Computed values

ordered In0.25Ga0.25Al0.5P (space group R3m), neutral point defect P_{Ga}, 32-site supercell, all Δμ = 0 relative to the elemental phases by SevenNet-l3i5 (machine-learned potential) => formation energy 1.98 eV
Pb6SSe5 (space group C2/m) by DFT-PBE => lowest optical phonon at the zone centre (negative if imaginary) 18.91 cm⁻¹
GeSiN2O (space group Cm), (010) surface, 6.0 Å film by r2SCAN+rVV10 => surface energy 2.19 J/m²
CoPd2Ni(110) (space group Pmmm), t_film = 4.3 Å by DFT-PBEsol => work function 5.18 eV